At the phonons alone in PBEsol, at 300 K level, tetragonal BaLa9Al2N8 (space group P4mm, #99) shows an electron mean free path at 300 K of 3.8 nm.